pristine bixbyite-type Y2O3(111), C atom (in C5HF6O2; bonded to 3 F and C; one of 2 alike) of reacted hexafluoroacetylacetone (enol) (split into C5HF6O2 (on Y) and H (on O)), 0.52 nm⁻² coverage | r2SCAN+rVV10 (remark: other products may be lower) | shortest C–F bond length: 1.33 Å | longest C–F bond length: 1.36 Å | bond length d(C-C): 1.54 Å | height h above the top non-H atom of the adsorbate-free slab: 2.4 Å